formula & symmetry & theory & result \\
\hline
Al$_2$GeSe & #122 & a model fitted to full electron-phonon transport (PBEsol, on bands fitted to HSE06's) & optimized power factor S²σ for electron doping (directional mean, model calibrated on full matrix elements) 15 μW/(cm K²) \\
CaNbN₂ & R3̄m & anisotropic Eliashberg theory in PBEsol & superconducting critical temperature T$_c$ (anisotropic Migdal–Eliashberg) 19.7 K \\
Hf$_3$SnO$_8$ & #3 & G0W0 with spin-orbit coupling & calculated band gap 6.05 eV \\
antiperovskite Ba$_3$SnO & - & r²SCAN & shear modulus G 28 GPa; elastic modulus (E) 68 GPa \\